The (001) surface of ZrZn2Ga [P4/mmm] was studied in r2SCAN (remark: on the ZrGa side of (001), O next to Zr, H to Ga and Zr), where its activation barrier E_a for H₂O(ads) dissociation calculated with the r2SCAN functional equals 0.68 eV, its DFT-r2SCAN energy of side-by-side H₂O dissociation products equals -1.56 eV and its r2SCAN transition-state energy for H₂O dissociation equals -0.225 eV.
The (112̄1) facet of Mn₃N [P6₃22] was studied in r2SCAN (remark: on (11−21), next to Mn), where its activation barrier E_a for H₂O(ads) dissociation calculated with the r2SCAN functional equals 0.76 eV, its DFT-r2SCAN energy of side-by-side H₂O dissociation products equals -1.80 eV and its r2SCAN transition-state energy for H₂O dissociation equals -0.14 eV.
The (101) facet of ZrRhGe [Pnma] was studied in r2SCAN (remark: on (101), O next to Zr, H to Rh and Zr), where its activation barrier E_a for H₂O(ads) dissociation calculated with the r2SCAN functional equals 0.18 eV, its DFT-r2SCAN energy of side-by-side H₂O dissociation products equals -2.85 eV and its r2SCAN transition-state energy for H₂O dissociation equals -0.937 eV.
Within r2SCAN, the (211) facet of Hf₄NiSi [P4/mcc] (remark: on (211), next to Hf) is found to have an activation barrier E_a for H₂O(ads) dissociation calculated with the r2SCAN functional of 0.10 eV and a r2SCAN transition-state energy for H₂O dissociation of -1.073 eV.
Within r2SCAN, the (121) facet of Cu₄Ag [I4/m] (remark: on (121), next to Cu) is found to have an activation barrier E_a for H₂O(ads) dissociation calculated with the r2SCAN functional of 1.17 eV, a r2SCAN activation energy for H₂O dissociation from the gas phase of 0.85 eV, a DFT-r2SCAN energy of side-by-side H₂O dissociation products of -0.56 eV and a r2SCAN transition-state energy for H₂O dissociation of 0.851 eV.
Within r2SCAN, the (111) facet of Cu3Au-type MnNi₃ (remark: on (111), O next to Mn, H to Mn and Ni) is found to have an activation barrier E_a for H₂O(ads) dissociation calculated with the r2SCAN functional of 0.65 eV, a r2SCAN activation energy for H₂O dissociation from the gas phase of 0.17 eV and a r2SCAN transition-state energy for H₂O dissociation of 0.17 eV.
The (111) facet of MgPdIn [F4̄3m] was studied in r2SCAN (remark: on the Mg side of (111), O next to Mg, H to Pd), where its activation barrier E_a for H₂O(ads) dissociation calculated with the r2SCAN functional equals 0.62 eV, its r2SCAN transition-state energy for H₂O dissociation equals -0.135 eV and its DFT-r2SCAN energy of side-by-side H₂O dissociation products equals -0.91 eV.
The (001) facet of Ti₄SnSb [I4mm] was studied in r2SCAN (remark: on the second side of (001), O next to Ti, H to Sn and Ti), where its activation barrier E_a for H₂O(ads) dissociation calculated with the r2SCAN functional equals 0.92 eV, its r2SCAN activation energy for H₂O dissociation from the gas phase equals 0.11 eV and its r2SCAN transition-state energy for H₂O dissociation equals 0.111 eV.